DFT results

Crystal  Symmetry  System  Method  Remark  net spin moment [Bohr magnetons per atom]
FeCu₁₂In₃ intermetallic  P4/mmm, No. 123  [100] axis strained by +4.5%, remaining dimensions unchanged  DFT (r2SCAN)  -  0.19
MgNi2Ga  Fm-3m  on the lattice of MgPd2Ga  DFT-PBEsol  doubtful  0.00
YbFe₂O₄ (ytterbium iron oxide)  C2/m, No. 12  -  DFT-PBEsol  4f moments left out  0.00
Y₆FeBi₂ intermetallic  P6̄2m, No. 189  using the Y₆FeSb₂ cell parameters  HSE12  -  0.09
VSn₄Te₁₀ (vanadium tin telluride)  P3̄m1, No. 164  -3% axial strain in the [112̄0] direction  r²SCAN+D3(BJ)  doubtful: it relaxed to a cell whose proportions differ from the given one's by over 8%  0.10
FeNi₅As (iron nickel arsenide)  P4/mmm, No. 123  at a pressure of 2.5 GPa  hybrid DFT (HSE06)  -  0.74
Co₂Au₆Ni intermetallic  Fmmm, No. 69  -  DFT-PBEsol  -  0.44
Ba₂Mn₂O₅ (barium manganese oxide)  P4/mmm, No. 123  -  hybrid DFT (HSE06)  not the ground state  0.89
VMo₂TaS₈ (vanadium molybdenum tantalum sulfide)  P3m1, No. 156  -  r²SCAN-L  -  0.13
Mn4SSe3  Amm2  on the lattice of Zn4SSe3  DFT (r2SCAN)  -  2.49
Ti2Ta2CoAl7  Imm2  -  MS0  -  0.12
W₂VCr₂N₅ (tungsten vanadium chromium nitride)  R3m, No. 160  -  DFT-PBEsol  doubtful  0.39